DFT results

With rev-vdW-DF2//r2SCAN+rVV10, we obtain for initially unpassivated RuAl(110) with bromine adsorbed to an areal density of 4.0 atoms/nm² (1.00 nm² cell) (remark: r2SCAN+rVV10 missed its lab check on level shifts; r2SCAN+rVV10's magnetism here may be an artefact) an E_vac − EF of 4.92 eV and a modification-induced work function change, ΔΦ of -0.01 eV.

Calculations on an adlayer of MoCp on Si-terminated hexagonal MoSi2(10-11) (1.78 nm² cell) with rev-vdW-DF2 (remark: the surface itself rearranges; may be far too high, as forms that rebuild the surface were set aside) yield a work function at a coverage of 3.9 per nm² of 3.73 eV and a mean Bader charge per adsorbate at 3.9 per nm² of 0.12 e.

With RPBE//r2SCAN+rVV10, we obtain for initially bare Rh(111), after adsorbing 5.4 H per nm² (0.75 nm² cell) (remark: its electronic state is in doubt; r2SCAN+rVV10 missed its lab check on level shifts; r2SCAN+rVV10's magnetism here may be an artefact) an E_vac − EF of 5.08 eV and a modification-induced work function change, ΔΦ of 0.09 eV.

Calculations on a layer of adsorbed C5H7O2 on a Ni(111) slab (0.85 nm² cell, acac: acetylacetonate) with rev-vdW-DF2 yield a work function at a coverage of 4.7 per nm² of 4.00 eV and a mean Bader charge per adsorbate at 4.7 per nm² of -0.63 e.

With rev-vdW-DF2, we obtain for CH2CHCH2 overlayer on Mo(110) (1.12 nm² cell) a work function at a coverage of 3.6 per nm² of 3.48 eV, a mean Bader charge per adsorbate at 3.6 per nm² of -0.94 e, a work function at a coverage of 4.5 per nm² of 3.63 eV, a mean Bader charge per adsorbate at 4.5 per nm² of -0.84 e, a work function at a coverage of 5.3 per nm² of 3.69 eV and a mean Bader charge per adsorbate at 5.3 per nm² of -0.84 e.

With r2SCAN+rVV10, we obtain for an inhibitor layer of 1-octanethiol (bound by OctSH → C8H17S* + ½ H2) on bare W(110) surface (1.48 nm² cell, 0.7 molecules per nm²) a work function φ of 4.04 eV.

Calculations on a free-standing 0.62 nm thick (111) film of Cu (Fm-3m) (3 atomic layers, with 9 N atoms/nm² adsorbed in an ordered layer on the top face) with r2SCAN (remark: this method missed its lab check on elements' work functions; the adsorbed layer is unstable against desorbing as molecules) yield an average work function of the top and bottom surfaces of 5.67 eV.

With r2SCAN+rVV10, we obtain for a rearranged form of bare C54-TiSi2(001), after adsorbing 5.1 Cl per nm² (1.57 nm² cell) (remark: a rebuilt layer, which a real surface needn't reach) an E_vac − EF of 5.88 eV and a modification-induced work function change, ΔΦ of 1.38 eV.

Calculations on one Pt atom on free-standing pristine graphene, at 2% biaxial tension (where it lands, in a periodic sheet of 72 atoms) with r2SCAN+rVV10 yield a WF, atom side of 4.28 eV.

With r2SCAN+rVV10, we obtain for one Rh atom on free-standing pristine graphene, at 6% biaxial tension (where it lands, in a periodic sheet of 72 atoms) a WF, atom side of 4.36 eV.

Calculations on NH3 overlayer on Ir(211) (1.09 nm² cell) with rev-vdW-DF2 yield a work function at a coverage of 0.9 per nm² of 4.57 eV, a mean Bader charge per adsorbate at 0.9 per nm² of 0.22 e, a work function at a coverage of 3.7 per nm² of 2.72 eV, a mean Bader charge per adsorbate at 3.7 per nm² of 0.14 e, a work function at a coverage of 5.5 per nm² of 2.09 eV and a mean Bader charge per adsorbate at 5.5 per nm² of 0.08 e.

Calculations on single Cs atom on freestanding graphene containing a V6 pore (one missing hexagon) (where it lands, in a periodic sheet of 66 atoms) with r2SCAN+rVV10 yield a WF, atom side of 3.60 eV.

Calculations on epitaxial Nb strained to the in-plane lattice of Al(111) (2 monolayers) with r2SCAN+rVV10 yield a work function, φ of 4.94 eV, a minimum interatomic distance between the first monolayer and substrate Al of 2.85 Å, an absolute Hirshfeld spin moment per atom of the top layer of 0.00 μB and a surface-layer d-band centre with respect to the Fermi level of 0.88 eV.

With r2SCAN+rVV10, we obtain for W adatom on free-standing graphene with a divacancy having 4 edge C atoms substituted by N (where it lands, in a periodic sheet of 70 atoms) a WF, atom side of 3.90 eV.

With rev-vdW-DF2, we obtain for an adlayer of NH2 on Ni/Si-terminated NiSi(111) (1.16 nm² cell) (remark: the surface itself rearranges) a work function at a coverage of 12.1 per nm² of 2.73 eV and a mean Bader charge per adsorbate at 12.1 per nm² of -0.75 e.

With r2SCAN, we obtain for a freestanding (110) thin film (t = 1.06 nm) of AlIr (Pm-3m) (5 atomic layers, with 7.9 N atoms/nm² adsorbed in an ordered layer on the top face) (remark: this method missed its lab check on elements' work functions; the adsorbed layer is unstable against desorbing as molecules) an average work function of the top and bottom surfaces of 5.53 eV.

With PBEsol on rescaled r2SCAN geometries, we obtain for a freestanding (100) thin film (t = 0.61 nm) of Al3Sc (Pm-3m) (3 atomic layers, both faces Al-terminated, with 6 N atoms/nm² adsorbed in an ordered layer on the top face) (remark: this method missed its lab check on elements' work functions) an average work function of the top and bottom surfaces of 4.34 eV.

With PBEsol on rescaled r2SCAN geometries, we obtain for a freestanding (100) thin film (t = 0.33 nm) of SiTi (Pnma) (4 atomic layers, both faces Ti-terminated and cut 0.86 Å above the next Si layer) (remark: this method missed its lab check on elements' work functions) an electron work function of 3.28 eV.

Calculations on a free-standing 0.86 nm diameter [100] nanowire of Pt (Fm-3m) (15 atoms per repeat) with PBEsol (remark: this method missed its lab check on elements' work functions) yield an electron work function of 5.38 eV.

With r2SCAN+rVV10, we obtain for epitaxial Nb strained to the in-plane lattice of Au(110) (1 monolayer) a work function, φ of 4.15 eV, a minimum interatomic distance between the first monolayer and substrate Au of 2.76 Å, a Bader charge per atom in the first layer of 0.93 e, an absolute Hirshfeld spin moment per atom of the top layer of 1.05 μB and a surface-layer d-band centre with respect to the Fermi level of 0.07 eV.

Calculations on epitaxial Mo strained to the in-plane lattice of Au(110) (1 monolayer) with r2SCAN+rVV10 yield a work function, φ of 4.21 eV, a minimum interatomic distance between the first monolayer and substrate Au of 2.76 Å, a Bader charge per atom in the first layer of 0.67 e, an absolute Hirshfeld spin moment per atom of the top layer of 2.39 μB and a surface-layer d-band centre with respect to the Fermi level of -0.24 eV.

With rev-vdW-DF2, we obtain for an adsorbate layer of NH2 on Al3Ti(110) with Al termination (1.4 nm² cell) a work function at a coverage of 5.7 per nm² of 2.45 eV.

Calculations on epitaxial Zn strained to the in-plane lattice of Cu(110) (3 monolayers) with r2SCAN+rVV10 yield a work function, φ of 4.52 eV, a minimum interatomic distance between the first monolayer and substrate Cu of 2.55 Å, a Bader charge per atom in the first layer of 0.08 e and an absolute Hirshfeld spin moment per atom of the top layer of 0.00 μB.

Calculations on epitaxial Pd strained to the in-plane lattice of Rh(111) (1 monolayer) with r2SCAN+rVV10 (remark: the slab's magnetism may be an artefact) yield a work function, φ of 5.13 eV, a minimum interatomic distance between the first monolayer and substrate Rh of 2.74 Å, a Bader charge per atom in the first layer of -0.07 e, an absolute Hirshfeld spin moment per atom of the top layer of 0.03 μB and a surface-layer d-band centre with respect to the Fermi level of -2.26 eV.